Computed values

formula  space group  method  volume [Å³/atom]
NbV3O8  Pm  DFT (r2SCAN)  11.4